Simulation summary

1. Mo3O12Y2 in Pba2, electron transport: HSE06 (PF/τ)_max (900 K) 8.2 ×10¹⁰ W/(m K² s)
2. amorphous HfO2, interstitial Fe: HSE06 (remark: this method failed its lab check; a learned potential made the glass) standard deviation of the (+4/+3) trap level above E_V among sites 0.46 eV
3. stillwellite-type BLaO5Si in P31, aluminum replacing silicon, in the growth that favours it most: r2SCAN with HSE06 band edges (remark: further charges may be stable) defect formation energy with E_F halfway between the VBM and CBM -0.43 eV
4. Cl8H2OsRb in P-1: r2SCAN+rVV10 principal EFG component V_zz at the Os site 6.24 ×10²¹ V/m², osmium electric field gradient (EFG) asymmetry parameter 0.97
5. HgK2O12Pu3 in P-1: r2SCAN saturation magnetization 0.074 T
6. CrS2Tl in R3m: r2SCAN + SOC Cr orbital magnetic moment (spin quantization axis along c) -0.019 μ_B
7. V3Au in Cmmm: r2SCAN + SOC magnetocrystalline anisotropy energy per unit volume 0.75 MJ/m³
8. BrTb in R-3m: r2SCAN+rVV10 net non-4f magnetic moment 0.00 μB per formula unit
9. Ba3CaO9Pt2 in P-3m1: r2SCAN spin stiffness D 492 meV Å², exchange stiffness constant A_ex 1.9 pJ/m
10. Cl6GeMnTl in P312: r2SCAN+U+rVV10 principal EFG component V_zz at the Ge site 0.062 ×10²¹ V/m², size of the Ge NMR quadrupolar coupling C_Q 0.294 MHz, highest ν_NQR(Ge) 0.049 MHz
11. hexagonal Ge2Sb2Te5 in P-3m1, free holes: r2SCAN + SOC (remark: The undoped crystal's own electrons and holes change the coefficient by 10 μV/K or more up to 10¹⁸ per cm³ at 300 K, up to 10¹⁹ at 600 K and up to 10²⁰ at 900 K, and the second set's often at heavier doping and lower temperature too. Those values hang on the gap, and on giving electrons and holes the same relaxation time. r2SCAN usually makes a gap too narrow. HSE06 gives these bands a gap of 0.25 eV) Seebeck coefficient at 600 K and a carrier concentration of 1e+21 cm⁻³ 63 uV/K
12. Fe3GaSn2 in P6/mmm: r2SCAN + SOC Fe orbital magnetic moment (spin quantization axis along c) 0.066 μ_B, Ga orbital magnetic moment (spin quantization axis along c) -0.001 μ_B, orbital moment per Fe atom (M ∥ a) 0.070 μ_B, orbital moment per Ga atom (M ∥ a) -0.003 μ_B